DFT results

germanium in Fd-3m, cubic, in uniaxial strain normal to (110), lateral lattice held by r2SCAN meta-GGA => bond length d of the most stretched Ge–Ge pair at a tensile strain of 0% 2.460 Å, bond length d of the most stretched Ge–Ge pair at a tensile strain of 1.2% 2.475 Å, bond length d of the most stretched Ge–Ge pair at a tensile strain of 3% 2.498 Å, bond length d of the most stretched Ge–Ge pair at a tensile strain of 6% 2.539 Å, bond length d of the most stretched Ge–Ge pair at a tensile strain of 9% 2.580 Å, bond length d of the most stretched Ge–Ge pair at a tensile strain of 12% 2.625 Å